Calculated properties

r2SCAN+rVV10 predicts that HfCl4 adsorbed on a full inhibitor layer of pivalic acid (bound by tBuCOOH → C5H9O2* + ½ H2; 3.4 per nm²) on bare Cu(111) (1.48 nm² cell) has a shortest hafnium–hydrogen distance, from the molecule to an inhibitor of 3.10 Å, a h(Hf) of the precursor above the uppermost heavy atom of the unperturbed layer of 3.4 Å and a Q_Bader(adsorbate) of 0.00 e.
r2SCAN+rVV10 gives HfCl4 adsorbed on a full inhibitor layer of butylphosphonic acid (bound by BuPO3H2 → PC4H10O3* + ½ H2; 5.4 per nm²) on bare W(110) (1.48 nm² cell) (remark: the reference layer relaxed to a lower form) a shortest hafnium–hydrogen distance, from the molecule to an inhibitor of 3.37 Å, a h(Hf) of the precursor above the uppermost heavy atom of the unperturbed layer of 2.0 Å and a Q_Bader(adsorbate) of -0.12 e.
r2SCAN+rVV10 gives tetrakis(dimethylamido)hafnium adsorbed on a full inhibitor layer of 3-hexyne (bound by hexyne + H* → C6H11*; 2.5 per nm²) on amorphous HfO2 surface with an OH density of 6.7 nm⁻² (1.19 nm² supercell) (remark: one patch of a glass that a learned potential made) a shortest hafnium–hydrogen distance, from the molecule to an inhibitor of 3.23 Å, a h(Hf) of the precursor above the uppermost heavy atom of the unperturbed layer of 1.8 Å and a Q_Bader(adsorbate) of 0.02 e.
r2SCAN+rVV10 gives tetrakis(dimethylamido)hafnium adsorbed on a full inhibitor layer of 2,2,6,6-tetramethyl-3,5-heptanedione (enol) (bound by Hthd → C11H19O2* + ½ H2; 1.9 per nm²) on bare Ru(0001) (1.57 nm² cell) a shortest hafnium–hydrogen distance, from the molecule to an inhibitor of 3.16 Å, a h(Hf) of the precursor above the uppermost heavy atom of the unperturbed layer of 3.3 Å and a Q_Bader(adsorbate) of 0.01 e.